Simulation summary

Sn2MgO3 [Cmc2_1, orthorhombic], isolated sheet, 1 monolayer | revPBE+D3(BJ) | valence band maximum below the vacuum level: 4.76 eV
AgCrS2 [R3m], (11-20) surface, 3.5 Å film | PBE | magnetic moment: 0.75 μB/atom
Ag3Mg(100) surface [I4/mmm, tetragonal], slab thickness = 8.2 Å | PBEsol | electron work function: 4.12 eV
Pd2GeSi [Pmn21] | r²SCAN (remark: doubtful: it includes the strain energy of another functional's geometry) | heat of formation: -0.46 eV atom⁻¹
Bi4SeS5 [Pm], sheet, 1 layer | HSE06@PBE | calculated E_g^dir: 1.927 eV
trigonal NbLiO3 | PBE | calculated largest spacing between adjacent energy levels near the Fermi level: 3.457 eV | calculated ε(lowest unoccupied) − ε(highest occupied): 3.457 eV; vs expt.: band gap 4.2 eV (trigonal, single crystal)
Mg2Pb3SnS6 [P3m1], Sb substituting for S (site 2 of 6), 1 in 18 | PBE | substitution energy: 2.21 eV
AlZn2Ni3(101) surface [P4/mmm, tetragonal], slab thickness = 8.0 Å | MACE-MPA-0 (machine-learned potential) | specific surface energy: 1.88 J/m2
Al2AsP [P3m1], neutral Al-on-P antisite (site 1 of 2), 32-atom cell | r²SCAN (remark: doubtful: the moment doesn't fit the electron count, so bands are partly filled on this k-mesh) | calculated largest spacing between adjacent energy levels near the Fermi level: 0.604 eV | calculated ε(lowest unoccupied) − ε(highest occupied): 0.000 eV
TaBaSbO6 [P312, trigonal] | PBEsol | heat of formation: -2.47 eV atom⁻¹
Al2Ga2SiO8 [Cm, monoclinic], Ge_Al defect (6-fold site), site fraction 1/4 | PBE | substitution energy: 5.55 eV
Pd [Fm-3m], Ru substituting for Pd, 1 in 27 | PBEsol | average DOS within approximately ±0.4 eV of the Fermi level: 1.596 states/eV per atom